DFT results

With G0W0@r2SCAN, before the exciton, we obtain for orthorhombic perovskite calcium titanium oxide a theoretical band gap by G0W0, before the exciton of 4.24 eV. Calculations on α-nitrogen tetroxide with r2SCAN+rVV10 yield a formation energy of -0.23 eV/atom. Calculations on stannite CuZn2InSe4 with r2SCAN+rVV10, averaged at 300 K yield a mean hole mass of 0.78 mₑ. Calculations on Y2Au (Pnma) with r2SCAN yield a bulk modulus of 67 GPa. Calculations on NaCaTiTaO6 (Pc) with r2SCAN yield a density of 5.64 g/cm³, an energy above competing phases of 12 meV/atom and a cohesive energy of 6.45 eV/atom. Calculations on Ag2HfS3 (Cmce) with DD-RSH-CAM with spin-orbit coupling yield a theoretical band gap of 2.13 eV. With r2SCAN+U, we obtain for NiZr(BO3)2 (R-3) a largest atomic moment of 1.74 μB, a magnetisation of 0.00 T and a lead of parallel spins over the best other order of -1 meV per magnetic atom. With r2SCAN, we obtain for a (02-21) slab of Mn2Ga2Si (P-3m1) a work function of 4.30 eV. With r2SCAN, we obtain for platinum dissolved at low concentration in Hf8C4N (R-3m) a heat of solution of Pt of 0.73 eV, a heat of solution of Pt at saturation of 3.36 eV and a change of volume by one atom of Pt of 15.5 Å³. Calculations on MgV2O5 (Cmcm) with HSE06 yield a net magnetic moment of 0.00 μB/atom. With PBEsol, we obtain for a (11-1) slab of Tb2Ir2Hg (C2/c) a surface energy of 1.37 J/m2. With r2SCAN+rVV10, we obtain for a neutral Zn vacancy in Zn2Sn2SbAs3 (C2) a change of the net moment by a vacancy of 0.00 μB. With the study of a defect (r2SCAN, along one configuration coordinate), we obtain for Lu incorporated on the Ge sublattice in Cu2GeO3 (Cc) a width of the defect's emission band at half its height, at 300 K of 0.24 eV. With HSE06, we obtain for BiNi7S16 (R-3) a theoretical band gap of 0.80 eV. With r2SCAN, we obtain for BaLaSn (I4/mmm) a formation energy of -0.72 eV/atom. With r2SCAN, we obtain for the (111) surface of Li2NiGa (F-43m) (no spin) a surface energy of 0.80 J/m2. Calculations on Sr7V4Te12O41 (P-1) with r2SCAN yield a formation energy of -2.00 eV/atom. With r2SCAN, we obtain for CoAl5 (I4/mcm) a formation energy of -0.23 eV/atom. Calculations on MgPd4Au4 (I4/mmm) with r2SCAN yield a net magnetic moment of 0.00 μB/atom. With r2SCAN, we obtain for a (01-11) slab of Pr2PdZn16 (R3m) a surface energy of 1.25 J/m2. With r2SCAN, we obtain for Gd7Ni8AlO16 (P-1) a shear modulus of 31 GPa and a Young's modulus of 85 GPa. Calculations on YSi3 (Cmcm) with r2SCAN yield a density of 3.78 g/cm³, an energy above competing phases of 142 meV/atom, a cohesive energy of 4.87 eV/atom and a states at Fermi level of 0.30 per eV per atom. With rev-vdW-DF2, we obtain for Nb3Te2 (I4/mmm) a net magnetic moment of 0.00 μB/atom. With PBEsol, we obtain for the (31-1) surface of Zr5N2 (C2/c) a surface energy of 2.21 J/m2. With r2SCAN+rVV10, we obtain for K2Th2Se5 (Cmcm) a theoretical band gap of 2.36 eV. With r2SCAN, we obtain for MgB2O4 (C2/c) an elongation of the equilibrium shape of 1.7, a flatness of the equilibrium shape of 1.426, a share of the equilibrium shape on its main form of face of 35 %, a mean surface energy of the equilibrium shape of 0.76 J/m², a formation energy of a 5 nm particle of -2.674 eV per atom and a sphericity of the equilibrium shape of 0.84. With r2SCAN, we obtain for a (001) slab of CaBi2S2F4 (I4/mmm) a surface energy of 0.54 J/m2. With r2SCAN, we obtain for Ba4Y2O7 (P21/c) a depth of the self-trapped electron's level of 1.23 eV, an electron self-trapping energy of 0.39 eV and a depth of the level of an electron self-trapped on Ba of 1.23 eV. Calculations on AlSiSe (R-3m) with G0W0 with spin-orbit coupling yield a theoretical band gap of 2.21 eV. Calculations on LaZrRh (I4/mmm) with r2SCAN+rVV10 yield a formation energy of -0.50 eV/atom. With r2SCAN, we obtain for MgRuP (Pnma) a mean linear thermal expansion at 300 K in the full quasi-harmonic approximation by r2SCAN of 10.3 10⁻⁶/K and a share of the positive part of the expansion at 300 K that modes with a negative Grüneisen parameter cancel, by r2SCAN of 0.00 %. With r2SCAN+rVV10, we obtain for BiInS2 (R-3m) a density of 6.30 g/cm³, an energy above competing phases of 166 meV/atom, a cohesive energy of 3.25 eV/atom and a states at Fermi level of 0.01 per eV per atom.